First-principles data

Within r2SCAN+rVV10, monoclinic (P21/c) HfO2 (clamped to the polar phase's (001) plane at -3% biaxial strain, in its own lowest orientation) is found to have a Bader charge of Hf (average) of 2.71 e and a Bader charge of O (average) of -1.36 e. Within r2SCAN+rVV10, Hf0.5Zr0.5O2 (monoclinic, P21/c) (film constrained in plane to the (101) net of the polar phase, biaxially strained by +3%, own lowest-energy orientation, alloy modeled by one Hf16Zr16O64 SQS) is found to have a Bader charge of Hf (average) of 2.72 e, a Bader charge of Zr (average) of 2.68 e and a Bader charge of O (average) of -1.35 e.